Computed values

Within PBEsol on rescaled r²SCAN geometries, cleavage along a (111) plane doped with Y at Al sites in aluminum (Fm-3m) (3.63 Y atoms/nm² (1 per 4 primitive surface cells), charge-neutral supercell, cleaved between atomic layers 2.30 Å apart) (remark: not checked against measurements) is found to have a relaxed work of separation (both faces together) of 1.866 J/m².

Cleavage along a (0001) plane decorated with H interstitials in cobalt (P6₃/mmc) (9.56 H atoms/nm² (1 per 2 primitive surface cells), charge-neutral supercell, cleaved between atomic layers 1.98 Å apart) was studied in r²SCAN+rVV10 on rescaled PBEsol geometries (remark: not checked against measurements), where its relaxed work of separation (both faces together) equals 4.11 J/m².

Within RPBE on rescaled r²SCAN geometries, cleavage along a (111) plane doped with Sc at Cu sites in copper (Fm-3m) (4.52 Sc atoms/nm² (1 per 4 primitive surface cells), charge-neutral supercell, cleaved between atomic layers 2.06 Å apart) (remark: not checked against measurements) is found to have a relaxed work of separation (both faces together) of 1.894 J/m².

Within r2SCAN, cleavage along the (311) plane of silicon (Fd-3m) (stepped cut, 7.69 Å × 13.33 Å cell with a cell angle of 73°) (remark: not checked against measurements) is found to have a relaxed work of separation (both faces together, for the lowest structure found in r2SCAN) of 3.00 J/m².

Cleavage along the (111) plane of ruthenium (Fm-3m) (fracture between adjacent planes of atoms initially 2.19 Å apart) was studied in PBEsol on rescaled r²SCAN geometries (remark: not checked against measurements), where its relaxed work of separation (both faces together, in the 1×1 cell) equals 5.54 J/m², its rigid work of separation (both faces together, unrelaxed) equals 5.75 J/m² and its peak traction (in rigid separation, estimated at r2SCAN's peak opening) equals 41.4 GPa.